Simulation summary

| Compound | Symmetry | System | experiment | Theory | Remark | Result |
|---|---|---|---|---|---|---|
| rhombohedral NaTbS<sub>2</sub> | R-3m, no. 166 | - | - | DFT (r2SCAN) | - | net magnetic moment 1.5 μB/atom |
| orthorhombic Zr<sub>3</sub>Ir<sub>2</sub>Cu | Cmmm, no. 65 | uniaxially strained by -4.5% along [001] | - | DFT (PBEsol) | - | computed band gap 0.0 eV |
| rhombohedral CdTiCl<sub>6</sub> | R-3, no. 148 | - | - | PET-OMat-S (machine-learned potential) | - | elastic constant C44 14.86 GPa; Poisson's ratio (Hill average) 0.225; longitudinal speed of sound in a polycrystal 3.447 km/s; transverse speed of sound in a polycrystal 2.054 km/s; elastic Debye temperature 231.5 K |
| tetragonal PbMgPF | P4/nmm, no. 129 | - | - | LDA (VWN) | - | mean electron effective mass 1.33 m_e |
| In4GaAlAs6 | Cm | - | - | PET-MAD-S 1.6+D3(BJ) (machine-learned potential) | without LO-TO splitting | highest zone-center phonon frequency 343 cm-1 |
| trigonal W<sub>2</sub>HfS<sub>5</sub>Te | P3m1, no. 156 | - | - | r²SCAN+D3(BJ) | - | density 7.570 g/cm³; mean distance to the nearest neighbour 2.490 Å; lattice constant a 3.342 Å; lattice constant c 18.92 Å; mean distance from the Hf site to its 6 nearest neighbours 2.507 Å |
| tetragonal Ni<sub>5</sub>Mn<sub>2</sub>Sb | I4/mmm, no. 139 | - | - | DFT (PBEsol) | - | transverse speed of sound in a polycrystal 3.109 km/s; elastic Debye temperature 454.2 K |
| tetragonal Ta<sub>2</sub>W<sub>3</sub> | I4/mmm, no. 139 | - | Ta0.40W0.60 (alloy, A2 (bcc), Im-3m): Debye temperature 317 K (calorimetric, low-temperature limit) | EAM (force field) | - | elastic constant C44 127.1 GPa; Poisson's ratio (Hill average) 0.305; longitudinal speed of sound in a polycrystal 4.708 km/s; transverse speed of sound in a polycrystal 2.493 km/s; elastic Debye temperature 325.3 K |